Simulation summary

Dichlorobis(cyclopentadienyl)hafnium adsorbed on a full inhibitor layer of (dimethylamino)trimethylsilane (bound by SiMe3(NMe2) + H* → SiC3H9* + C2H7N; 2.8 per nm²) on amorphous SiO2 with 4.1 OH per 100 Å² of surface (1.45 nm² cell) was studied in ωB97M-V//r²SCAN+rVV10 (remark: not checked against measurements; one patch of a glass that a learned potential made; the slab has a lower form), where its molecular adsorption energy, E(surface + molecule) − E(surface) − E(molecule) equals -0.76 eV.